reaction Ni(cyclo[CCHCHCHCH])(Cp)* → Ni(Cp)* + cyclo[CCHCHCHCH]* on Si-terminated NiSi2(111) / optB88-vdW//rev-vdW-DF2 (remark: the same calculation in rev-vdW-DF2 missed its lab check) / activation barrier from the adsorbed reactant: 0.25 eV
the reaction CH3CHNCH3* → CH3CNCH3* + H* on Ru(10-11) / harmonic transition-state theory on r2SCAN+rVV10//rev-vdW-DF2 (remark: the same calculation in rev-vdW-DF2 missed its lab check on barriers) / log10 of the forward rate constant in s⁻¹ (200 °C): 12.6 / log10 of the forward rate constant in s⁻¹ (300 °C): 12.8 / log10 of the forward rate constant in s⁻¹ (400 °C): 12.9 / log10 of the backward rate constant in s⁻¹ (300 °C, per site at unit coverages): 6.1 / log10 of the reaction probability per collision from the gas (300 °C): 0.0
Cu3Al (Pmmn), 0.2 at.% excess Al, with the a axis shorter than b / r2SCAN + dilute-defect thermodynamics (remark: this method missed its lab check on diffusion in compounds) / effective activation energy at 300 °C of diffusion by the Al vacancy, formation plus migration (along a): 2.74 eV / effective activation energy at 300 °C of diffusion by the Cu vacancy, formation plus migration (along a): 1.84 eV / effective activation energy at 300 °C of diffusion by the Cu antisite-vacancy pair, formation plus migration (along a): 3.25 eV / effective activation energy at 300 °C of diffusion by the Cu interstitial, formation plus migration (along a): 3.43 eV
amorphous Al2O3 with 7.2 OH per nm², chlorotrimethylsilane adsorbed, 1.11 nm² cell, gas at 10 Pa / transition-state theory on optB88-vdW//r2SCAN+rVV10 (remark: not checked against measurements; one patch of a glass that a learned potential made; the slab has a lower form) / log10 of the equilibrium fractional coverage by the intact molecule, ignoring reactions (250 °C): -5.0
α-quartz silicon dioxide (P3221, no. 154), interstitial lithium diffusion, path: the lowest for long-range travel along one line, charge +1 / DFT (r2SCAN) (remark: not checked against measurements) / migration barrier at a hydrostatic volume change of -1.5%: 0.131 eV / migration barrier at a hydrostatic volume change of +1.5%: 0.133 eV / migration barrier at -2% biaxial strain in the (001) plane: 0.144 eV / migration barrier at +2% biaxial strain in the (001) plane: 0.122 eV / migration barrier at -1% strain under uniaxial stress along [100] in the most favourable orientation: 0.121 eV / migration barrier at +1% strain under uniaxial stress along [100] in the most favourable orientation: 0.131 eV
gas-phase reaction ZrH2 → ZrH + H / a collision-limit estimate on r2SCAN-D4//PBE0-D3(BJ) (remark: not checked against measurements; a ground state's spin is unsure; spin-orbit coupling is treated only roughly) / log10 of an upper bound on the high-pressure rate constant in s⁻¹ (200 °C): -15.8 / log10 of an upper bound on the high-pressure rate constant in s⁻¹ (300 °C): -10.3 / log10 of an upper bound on the high-pressure rate constant in s⁻¹ (400 °C): -6.4
grain-boundary Mg in fcc Al, S11 (113)[1-10] symmetric tilt boundary, substitutional at an Al site 1.3 Å from the GB plane, one solute per 0.93 nm² / DFT (r2SCAN) (remark: this method missed its lab check) / segregation energy from a substitutional site in bulk Al (negative if bound): 0.03 eV
gas-phase dissociation MgCl(OSiMe3) → MgCl + OSiMe3 / B2GP-PLYP-D3(BJ)//ωB97X-D3(BJ) (remark: not checked against measurements) / bond dissociation energy at 0 K: 4.98 eV
bare AlN(10-10) slab, etch step CHF3(g) → CF2 (near the surface, with no covalent bond to it) + F (on 1 Al) + H (on 1 N) (CHF3 breaking its C-F bond), lateral cell size: 0.93 nm² / r2SCAN+rVV10 / highest occupied level of the slab (before the step, relative to vacuum): -5.85 eV / lowest unoccupied level of the slab (before the step, relative to vacuum): -2.73 eV / change in the cell's outward dipole (at the transition state, from the surface before the step): 0.09 e Å
a-WO3 surface (4.1 OH nm⁻²) representing the native oxide of tungsten, reaction [C2H3O2]* + HfCl4 → Cl* + [C2H3O2]HfCl3 at a full inhibitor layer of acetic acid (bound by AcOH + OH* → C2H3O2* + H2O; 3.4 per nm²), 1.46 nm² periodic slab model / HSE06-D3(BJ)//r2SCAN+rVV10 (remark: not checked against measurements; one patch of a glass that a learned potential made) / reaction energy (from the separated reactants to the adsorbed products): -0.94 eV / reaction energy (from the separated reactants to the separated products): -0.13 eV
Re2SbO6 (C2/c, no. 15), relaxed using the r2SCAN functional, b the shortest axis and a the longest / hybrid DFT (HSE06) / product ρλ of resistivity and mean free path (constant mean free path, from the conductivity's mean over directions): 29.9 ×10⁻¹⁶ Ω m²
gas-phase reaction Hf(CH3O)3Cp + SiH(NH2)3 → HfH(CH3O)2Cp + Si(NH2)3(OCH3), second reactant: a molecular model of a hydride on nitride; surface modeled: silicon nitride / transition-state theory with Eckart tunneling on PW6B95-D3(BJ)//ωB97X-D3(BJ) (remark: not checked against measurements; another of the model's groups binds in the highest saddle, which may lie too low; overstated, as the saddle lies below the reactants) / log10 of the rate constant in cm³ molecule⁻¹ s⁻¹ (100 °C, high-pressure limit): -16.8 / log10 of the rate constant in cm³ molecule⁻¹ s⁻¹ (200 °C, high-pressure limit): -17.0 / log10 of the rate constant in cm³ molecule⁻¹ s⁻¹ (300 °C, high-pressure limit): -17.0 / log10 of the rate constant in cm³ molecule⁻¹ s⁻¹ (400 °C, high-pressure limit): -17.0
a-ZrSiO4, reaction Zr-O + H2O → Zr-OH + H-O of one molecule with one Zr-O bond, one typical site: 2.23 Å bond, attacked Zr with 7 O neighbors, leaving O with 4 Zr neighbors, angles to the bond 97°, 109° and 140° / rev-vdW-DF2 on r2SCAN+rVV10 geometries (remark: not checked against measurements; a learned potential made the glass; other bonds change too; the search is unsure in glasses with a metal) / energy of the molecule beside the bond before it reacts (relative to the free gas and the empty glass): -0.53 eV
fully passivated Si(100)-2×1 with one OH on each dimer atom along one side of the row and one H on each along the other, band of the symmetric Si-O stretch of O bonded to two Si (mixed with the symmetric Si-C stretch of CH3 bonded to Si; motion of the slab's own bonds; one mode per cell) at the reacting site after the step O-H* + SiMe3(NMe2) → O-SiMe3* + HNMe2, slab model with a cell area of 1.2 nm² / rev-vdW-DF2 (remark: the product may have lower forms) / mean length of the stretching bonds: 1.667 Å
amorphous indium gallium zinc oxide with an atomic ratio of In:Ga:Zn = 2:2:1, In atom (bonded to 6 O at 2.08 to 2.47 Å), non-defective cell, melt-quench realization 1 / HSE06 on r2SCAN geometries (remark: such values missed their lab check, which had only other elements; a learned potential made the glass) / quadrupole coupling C_Q of ¹¹⁵In: -189 MHz
monoclinic zirconium dioxide, complex formed by interstitial fluorine and interstitial hydrogen, defect charge of 0 / DFT (r2SCAN) / Bader charge of O (one atom 3.0 Å from the defect's centre): -1.29 e / Bader charge of O (mean over 2 atoms 3.1 Å from the defect's centre): -1.29 e / Bader charge of O (one atom 3.5 Å from the defect's centre): -1.35 e / Bader charge of O (one atom 3.6 Å from the defect's centre): -1.37 e / Bader charge of Zr (one atom 3.7 Å from the defect's centre): 2.68 e / Bader charge of Zr (one atom 4.0 Å from the defect's centre): 2.65 e